First-principles data

Task: estimate the DFT (PBE) result for a (0001) film of NbSi2 (about 9 Å thick, with Cr for the outermost Nb).
Answer: net spin moment 0.40 μB per atom

Q: What does DFT-LDA give for the (110) surface of Fe2PtNi [Pmmm] (6.3 Å film)?
A: The net spin moment is 1.65 μB per atom.

Task: estimate the DFT (PBE) result for the (110) surface of Heusler Co2MnSi [Fm-3m] (5.8 Å film).
Answer: net spin moment 1.04 μB per atom

Q: What does DFT (PBE) give for the (0001) face of Cr1 Sn2 [No. 180] (12.4 Å slab)?
A: The net spin moment is 1.03 μB per atom.

Task: estimate the DFT (PBEsol) result for a (001) thin film of iron monoboride (t ≈ 7 Å, outermost B atoms replaced with Ga).
Answer: net spin moment 0.63 μB per atom

Task: estimate the DFT (PBEsol) result for ordered Ta₀.₅Nb₀.₅Cr₂C₃ [No. 47] (remark: doubtful).
Answer: net spin moment 0.44 μB per atom

Task: estimate the r2SCAN meta-GGA result for B4 Fe2 Mo1 [No. 71].
Answer: net spin moment 0.28 μB per atom

Q: What does rVV10 give for a two-dimensional structure of C2 Co1 N2 S2 [No. 12] (3 layers thick)?
A: The net spin moment is 0.14 μB per atom.

Q: What does DFT (PBEsol) give for the (110) face of B2 Fe3 Ni1 [No. 42] (5.4 Å slab)?
A: The net spin moment is 1.11 μB per atom.

Q: What does WC+U give for Na2NiCl4 [Pbam]?
A: The net spin moment is 0.29 μB per atom.

Q: What does DFT (PBE) give for the (10-10) surface of NiFe [R-3m] (4.3 Å film)?
A: The net spin moment is 1.78 μB per atom.

Q: What does DFT (PBE) give for the (110) face of L10 PtFe (9.5 Å slab)?
A: The net spin moment is 1.68 μB per atom.